Simulation summary

We ran PBEsol on the band of the Si-O stretch of OH bonded to Si (the lower in wavenumber of 2 such; one mode per cell) at the reacting site before the step O-Mo(NMe2)3* → O-MoH(NMe2)2* + MeN=CH2 (earlier: Mo(NMe2)4 binds at O-H and loses NMe2 as HNMe2) on α-cristobalite SiO2(101) with 4.9 single silanols per nm² (1.6 nm² cell) (remark: not checked against measurements; rough, from few k-points) and found that its IR band intensity per simulation cell (sum over both field directions parallel to the surface) is 170 km/mol.
We ran PBEsol on the band of the symmetric N-H stretch of weakly hydrogen-bonded NH2 bonded to Hf and Si (one mode per cell) at the reacting site after the step N-H* + Hf(NMe2)4 → N-Hf(NMe2)3* + HNMe2 on (0001)-oriented β-Si3N4 with 6.0 NH2 and 6.0 NH surface species per nm² (computational cell 1.5 nm² in area) (remark: not checked against measurements; the product may have lower forms; rough, from few k-points) and found that its IR band intensity per simulation cell (sum over both field directions parallel to the surface) is 24 km/mol.